Calculated properties

| crystal | method | stretched Al-Cl bond length in the TS geometry (bond breaking) [Å] | rigid-slab imaginary frequency at the first-order saddle point, given as a positive number [1/cm] | q_ads(TS), net Bader charge [e] | ΔE_ZPE‡ for the forward reaction [eV] |
|---|---|---|---|---|---|
| Al(CH3)2ClI* dissociation to Al(CH3)2I* + Cl* on the (110) face of Al-terminated D0₂₃ (ZrAl3-type) ZrAl3 | rev-vdW-DF2 | 2.87 | 59 | -0.92 | -0.01 |